1. tungsten manganese carbide W₃Mn₃C (space group P4/mmm, #123): r²SCAN, from the Fermi surface mean plasma frequency 3.75 eV
2. bismuth telluride Bi₂Te₃ (space group C2/m, #12), temperature: 300: Boltzmann equation in PET-OMAD (on a structure that the potential relaxed and DFT didn't) κ-weighted median phonon MFP (MLIP, BTE, 300 K) 15.2 nm
3. CaBN (space group Cmcm): isotropic Eliashberg theory in PBEsol superconducting transition temperature from isotropic Eliashberg theory 0.4 K
4. ScCuSi (space group Pnma): r²SCAN+rVV10 solar absorption efficiency of a flat surface 48 %, plasmonic quality factor −ε1/ε2 at 633 nm 0.00, reflectance at 633 nm 51 %, T_vis (daylight, 10 nm thick film) 25 %, reflectance difference between polarizations at 633 nm 6 points
5. CdHSI (space group Pmn21): optB86b-vdW average volume per atom 23.6 Å³ per atom
6. La-Th compound La₂Th (space group P3̄m1, #164): DFT-r2SCAN calculated bandgap energy 0.00 eV
7. PuPt4Ge12 (space group Im-3): DFT-PBEsol net magnetization 0.00 Bohr magnetons per atom
8. Rb₃Ta(O₂)₄ (space group I4̄2m, #121): DD-r²SCANH with spin-orbit coupling calculated bandgap energy 7.91 eV
9. KAsP₂O₈ (space group P3̄, #147): DFT-r2SCAN enthalpy of formation -2.05 eV per atom
10. AgSbSe₂ (space group C2/c, #15): DFT-r2SCAN m*_DOS,e 1.23 m₀, effective electron mass mn* in the direction of lowest mass 0.37 m₀, largest principal value of the conduction-band effective mass tensor 3.38 m₀, interband spacing to the next-higher band at the electron band edge 0.11 eV, m*_DOS,h 1.68 m₀, effective hole mass mh* along the direction of smallest mass 0.53 m₀
11. Sr-Mg-Au compound SrMgAu (space group Pnma, #62): r²SCAN, from the optical spectrum ωp,intra 3.88 eV
12. HgPSe2S (space group P-1): rev-vdW-DF2 D_calc 5.67 g cm⁻³, ΔE vs. competing phases 10 meV/atom
13. SrS₃O₁₀ (space group P1, #1): r²SCAN, of the electrons alone, at long wavelengths n_max − n_min 0.079, RI 1.525
14. lanthanum copper sulfide LaCuS₂ (space group P2₁/c, #14): r²SCAN+rVV10 calculated bandgap energy 1.52 eV
15. calcium zinc tungsten nitride Ca₂ZnWN₄ (space group I4̄, #82): DFT-HSE06 calculated direct band gap 4.24 eV
16. Li₃Cu₂SbO₆ (space group C2/m, #12): DFT-r2SCAN D_calc 5.23 g cm⁻³, ΔE vs. competing phases 36 meV/atom, crystal binding energy relative to isolated atoms 4.23 eV per atom
17. Sr-Hg-In compound Sr₆HgIn₄ (space group P4/mmm, #123): DFT-PBE D_calc 4.89 g cm⁻³, ΔE vs. competing phases 31 meV/atom, crystal binding energy relative to isolated atoms 2.13 eV per atom, N(EF) 0.67 per eV per atom
18. ordered Ta₀.₅Nb₀.₅Tc (space group Fm3̄m, #225): DFT-r2SCAN enthalpy of formation -0.50 eV per atom
19. TlC₂O₂ (space group C2/m, #12): r²SCAN+rVV10 enthalpy of formation -0.65 eV per atom
20. barium hydride BaH₂ (space group P4/nmm, #129): r²SCAN+rVV10 orientation-averaged dn/dp 18.20 10⁻³ per GPa, maximum stress-optic coefficient 3.87 per TPa, maximum acousto-optical figure of merit n⁶p²/(ρv³) for longitudinal sound waves 8.70 10⁻¹⁵ s³/kg
21. alpha-HfNI: DD-r²SCANH with spin-orbit coupling difference between the lowest direct and fundamental band gaps (E_dir − Eg) in DD-r2SCANH 0.00 eV
22. ZnSnTeO₆ (space group P312, #149): DFT-HSE06 enthalpy of formation -1.26 eV per atom
23. AgTeS (space group P213): DFT-r2SCAN net magnetization 0.00 Bohr magnetons per atom
24. lead titanium oxide Pb₃TiO₆ (space group Pm, #6): DFT-r2SCAN high-frequency dielectric constant 5.78, lowest zone-center optical phonon frequency -22 1/cm, highest Γ-point phonon frequency including LO–TO splitting 867 1/cm